Computed values

| Compound | Space group | Theory | v<sub>t</sub> (polycrystal) [km s⁻¹] | Elastic-constant Debye temperature T<sub>D</sub> [K] |
|---|---|---|---|---|
| InAl4P4As | R3m | DFT-PBEsol | 3.583 | 425.1 |
| Ga<sub>12</sub>Sn<sub>3</sub>Sb<sub>6</sub>Te<sub>2</sub>S | Fmm2, orthorhombic | DFT (r2SCAN) | 2.344 | 253.0 |
| PbN₃Br | Pnma | DFT-PBEsol | 1.659 | 208.2 |
| CdBe<sub>2</sub>SeS<sub>2</sub> | Cc, monoclinic | PET-OMAD-S (machine-learned potential) | 3.021 | 382.7 |
| Fe<sub>13</sub>In<sub>2</sub>Ga | Amm2, orthorhombic | PET-OMat-S (machine-learned potential) | 2.445 | 347.5 |
| ordered Hf<sub>0.5</sub>Zr<sub>0.5</sub>InN<sub>2</sub> | Imma, orthorhombic | PET-MAD-S 1.6 (machine-learned potential) | 3.633 | 518.9 |
| ordered Hf<sub>0.5</sub>Ti<sub>1.5</sub>CrIr | I4mm, tetragonal | DFT-PBEsol | 2.776 | 379.0 |
| Mg<sub>2</sub>Hg<sub>4</sub>S<sub>2</sub>TeSe<sub>3</sub> | P1, triclinic | PET-OMat-S+D3(BJ) (machine-learned potential) | 1.461 | 161.8 |
| MnFe3Co2Ni4 | Pmm2 | SevenNet-0 (machine-learned potential) | 2.675 | 402.7 |
| Hf3TaSb4 | R3 | DFT-PBEsol | 2.362 | 284.4 |
| BaScCuTe<sub>2</sub>Se | Cmc2<sub>1</sub>, orthorhombic | MACE-MPA-0 (machine-learned potential) | 1.946 | 211.1 |
| Hf<sub>3</sub>Cd<sub>2</sub>HgGa<sub>6</sub> | C2/m, monoclinic | MACE-MPA-0 (machine-learned potential) | 2.027 | 255.8 |
| YScAl<sub>2</sub> | P4/mmm, tetragonal | DFT-PBEsol | 3.230 | 389.7 |
| SrPd2AsP3 | Imm2 | DFT-PBEsol | 2.286 | 283.1 |
| Ir₄PdNiSi₄ | C2/m | DFT (r2SCAN) | 2.025 | 283.7 |
| CdHgZn2Te2Se2 | Pm | Stillinger-Weber (force field) | 1.945 | 213.5 |
| ordered Cd<sub>0.25</sub>Hg<sub>0.25</sub>Zn<sub>0.5</sub>Se<sub>0.875</sub>S<sub>0.125</sub> | Pm, monoclinic | PET-OMAD-S (machine-learned potential) | 1.804 | 206.6 |
| LiMgCu<sub>12</sub>Al<sub>2</sub> | Imm2, orthorhombic | PET-OMAD-S (machine-learned potential) | 2.655 | 386.1 |
| Mg<sub>5</sub>ZnGeO<sub>8</sub> | Immm, orthorhombic | DFT-PBEsol | 4.747 | 727.9 |
| YNp<sub>3</sub>H<sub>8</sub> | Pm-3m, cubic | MACE-MPA-0 (machine-learned potential) | 1.792 | 259.9 |
| CuPd5AuSn | Amm2 | PET-MAD-S 1.6 (machine-learned potential) | 1.836 | 247.1 |
| InGa<sub>2</sub>BNP<sub>3</sub> | P1, triclinic | MACE-MPA-0 (machine-learned potential) | 2.716 | 352.2 |
| SrAsH | P2<sub>1</sub>/m, monoclinic | DFT-PBEsol | 2.294 | 273.2 |
| Co<sub>3</sub>Ag<sub>2</sub>Cu<sub>2</sub> | I4mm, tetragonal | DFT-PBEsol | 2.518 | 361.8 |
| Y<sub>3</sub>ScRh<sub>4</sub>Te<sub>4</sub> | P-43m, cubic | DFT-PBEsol | 2.553 | 304.3 |
| Ba<sub>2</sub>ThAg<sub>2</sub>Se<sub>5</sub> | C2/m, monoclinic | DFT-PBEsol | 1.700 | 187.1 |
| Hf<sub>2</sub>TaRh<sub>3</sub>Zn<sub>6</sub> | Cmm2, orthorhombic | DFT (r2SCAN) | 2.279 | 305.5 |
| La<sub>8</sub>P<sub>4</sub>SeS<sub>2</sub> | C2/m, monoclinic | PET-OMat-S (machine-learned potential) | 2.518 | 272.9 |
| LiNi<sub>2</sub>Cu<sub>9</sub> | P-3m1, trigonal | hybrid DFT (HSE06) | 2.357 | 346.8 |
| SnGeSi<sub>5</sub>C<sub>3</sub> | Cm, monoclinic | PET-MAD-S 1.6 (machine-learned potential) | 4.504 | 602.7 |
| Zr6AlGa2N3 | C2/m | hybrid DFT (HSE06) | 3.731 | 488.9 |
| Au<sub>3</sub>Al<sub>3</sub>SeS<sub>5</sub> | Cm, monoclinic | HISS | 2.300 | 284.1 |